Calculated properties

| Compound | Symmetry | System | Method | Remark | Result |
|---|---|---|---|---|---|
| Si5C3 | I-42m | +3% uniaxial strain along [001] | DFT-PBEsol | doubtful: the gap is so narrow that the bands may be crossed or inverted | theoretical smallest direct gap 0.152 eV |
| W5TaTi2 | C2/m | (001) biaxial strain, ε = +1.5% | PET-OMAD-S (machine-learned potential) | - | lowest optical phonon at the zone centre (negative if imaginary) 117.4 cm⁻¹ |